Computed values

Formula & Space group & Case & Method & Remark & Result \\
\hline
cubic boron arsenide & - & substitutional vanadium impurity at the B site, most stable geometry for each charge state & HSE06 & not checked against measurements & lowest principal value of the elastic dipole (positive if it expands the crystal) (charge -1, Fermi level at the valence band top) 10.8 eV; middle principal value of the elastic dipole (positive if it expands the crystal) (charge -1, Fermi level at the valence band top) 10.8 eV; highest principal value of the elastic dipole (positive if it expands the crystal) (charge -1, Fermi level at the valence band top) 11.1 eV \\
gaseous TiF2(OH) & - & name: difluoro(hydroxo)titanium & binary-encounter-Bethe (BEB) theory on G0W0 levels//ωB97X-D3(BJ) & not checked against measurements & total electron-impact ionization cross section at 10 eV 0.0419 Å²; total electron-impact ionization cross section at 12 eV 0.126 Å²; total electron-impact ionization cross section at 15 eV 0.474 Å²; total electron-impact ionization cross section at 20 eV 1.94 Å²; total electron-impact ionization cross section at 30 eV 4.24 Å²; total electron-impact ionization cross section at 50 eV 6.55 Å² \\
the reaction Al(C2H5)2* + NiCl2* → Al(C2H5)2Cl* + NiCl* on Al-terminated Ni2Al3(10-11) & - & - & RPBE//rev-vdW-DF2 & this method puts whole depositions too far uphill & reaction energy (each species adsorbed separately) -0.13 eV \\
amorphous Al2O3 surface with 7.2 OH groups per nm² & - & band of the Al-O stretch of OH bonded to Al (mixed with the bend of OH bonded to Al; the 2nd highest in wavenumber of 3 such; one mode per cell), lateral cell size 1.1 nm² & r2SCAN+rVV10 & not checked against measurements; one small patch, and a learned potential made the glass & infrared intensity (per cell, field normal to the surface) 6.6 km/mol \\
an O vacancy in amorphous In-Hf-Zn oxide (In:Hf:Zn = 3:1:2) & - & mean over 3 sites with 4 In around the O site, Fermi level at the conduction band minimum, against ½O2 & HSE06 & a learned potential made the glass; not checked against measurements; some of its traps are shallow in r2SCAN, and may ionise in a larger cell; at some sites another trap is over 1 eV lower & formation energy (charge 0) 3.17 eV \\
adsorbed CHCHCH splitting into adsorbed C2H2 and CH on the η2-CuAl(001) slab (Al/Cu-terminated, axes b < c < a) & - & - & optB88-vdW//rev-vdW-DF2 & the same calculation in rev-vdW-DF2 missed its lab check; the surface itself rearranges & activation barrier from the adsorbed reactant 2.14 eV \\
Al(CH3) adsorbed on the Al/Rh-terminated (110) surface of RhAl precovered with Al at 15.8 nm⁻² & - & simulation cell of 1.01 nm² in the surface plane & r2SCAN+rVV10//rev-vdW-DF2 & the same calculation in rev-vdW-DF2 missed its lab check on clean surfaces; the surface itself rearranges & formation energy (against Al(s), CH4(g) and H2(g)) 0.53 eV; change in adsorption energy from the clean surface (positive if weaker) 1.54 eV \\
gas-phase oxidative addition IrCp + NH3 → IrH(NH2)Cp & - & - & ωB97M-V//ωB97X-D3(BJ) & - & Eckart tunneling factor at the highest transition state (100 °C, triplet path) 1; Eckart tunneling factor at the highest transition state (200 °C, triplet path) 1; Eckart tunneling factor at the highest transition state (300 °C, triplet path) 1; Eckart tunneling factor at the highest transition state (400 °C, triplet path) 1 \\
CF2 adsorbed on monolayer MoSe2 (freestanding) & - & 0.66 intact molecules per nm² & r2SCAN+rVV10 & - & deformation energy of the surface 0.00 eV; deformation energy of the adsorbate 0.00 eV; interaction energy of the deformed adsorbate and surface -0.19 eV; nonlocal dispersion term of the adsorption energy -0.12 eV; zero-point energy change on adsorption 0.02 eV; highest harmonic wavenumber of the adsorbate 1182 cm-1 \\
H-transfer step from adsorbed CH3C(CH3)OH to the W(110) surface, CH3C(CH3)OH* → CH3C(CH2)OH* + H* & - & - & r2SCAN+rVV10//rev-vdW-DF2 & not checked against measurements & reaction energy (each species adsorbed separately) -1.15 eV \\
protolytic elimination of HCl from BCl3 + CH3C(O)OH to form BCl2OC(CH3)(O) in the gas phase & - & - & PW6B95-D3(BJ)//ωB97X-D3(BJ) & - & reaction enthalpy at 298 K -16.3 kJ/mol \\
non-crystalline In–Ga–Zn oxide with [In]:[Ga]:[Zn] = 10:1:1 & - & Ga atom (with a share of the trapped electrons; neighbours O at 1.91, 1.92 and 1.96 Å; nearest metal In at 2.80 Å; 1.59 Å from the defect) at an O vacancy with one H 3.3 Å away (charge -1; as H on metal; the missing O was bonded to 2 Ga and 1 Zn; the metals nearest to the vacant site are Ga at 1.6 Å, In at 2.0 Å, Ga at 2.2 Å, Zn at 3.3 Å and In at 3.7 Å) & LAK ΔSCF on r2SCAN geometries & not checked against measurements; a learned potential made the glass; it may ionize in a larger cell; metals trap two of the electrons, and in HSE06 such forms are almost never as stable as charge +1; includes a lasting rearrangement of the glass; without the cell's charged background, about 0.2 eV higher per unit of positive charge & core-level Ga 2p binding-energy shift (relative to its element's mean in the defect-free film) -0.73 eV \\
monoclinic hafnium oxide & P2_1/c & (C_O–V_O) defect complex, O sites: CN = 4 to Hf, d_avg = 2.20 Å, and CN = 3 to Hf, d_avg = 2.08 Å, M = 0 μB (q = 0), 1 μB (q = -1) & r2SCAN + one-dimensional multiphonon theory with HSE06 coupling & other routes probably dominate; such values missed their lab check badly, and real capture can be far faster & direct multiphonon capture cross-section at 300 K (electron capture at charge 0) 3.7e-16 cm² \\
beta-Ga2O3 & C2/m & Sn on Ga's site next to Zn on Ga's site, charge +1, spin 1/2, on the Ga site with 4 O at a mean 1.84 Å and the Ga site with 6 O at a mean 2.00 Å, about Cs symmetry, nucleus: O with 1 Zn at 2.02 Å and 2 Ga at 2.05 Å, with the most spin & PBEsol on HSE06 geometries & - & isotropic ¹⁷O hyperfine coupling a -22.9 MHz; axial ¹⁷O hyperfine coupling b (A∥ = a + 2b) -81.3 MHz; quadrupole coupling eQVzz/h of ¹⁷O -7.14 MHz; net spin on the atom (in its Voronoi cell) 0.561 electrons \\
non-crystalline In–Ga–Zn oxide with [In]:[Ga]:[Zn] = 2:1:3 & - & O atom (neighbours Zn at 2.01 Å (which has 4 O), Zn at 2.09 Å (5 O), In at 2.16 Å (6 O), In at 2.30 Å (6 O)), no defects, quench #1, broadening = 1 eV, energy calibrated to expt. ZnO peak & r2SCAN with half a core hole & such values missed their lab check; a learned potential made the glass & onset of the O K-edge absorption (where the cross-section reaches 0.25 Mb) 531.64 eV; centroid of the O K-edge absorption (over 528 to 548 eV) 538.05 eV; peak energy of the O K-edge absorption (1st of 2 peaks) 534.1 eV; peak energy of the O K-edge absorption (2nd of 2 peaks) 539.2 eV \\
a Ga dangling bond (backed by two As and one O) near the interface of Al2O3 on cation-terminated In0.5Ga0.5As(001) & - & 0.5 Å into the In0.5Ga0.5As from interface 1, the upper cation-terminated (001) face of In0.5Ga0.5As against Al2O3, total charge 0, reaction: Ga• + HF → Ga-F + H & LC-ωPBE & one path at one site in one model; the released atom ends up bonded, not free; an end point may not be fully relaxed; the path dips below its start; the reactants have a lower arrangement; not checked against measurements & energy of the initial state relative to the neutral dangling bond alone and HF in the gas -0.28 eV \\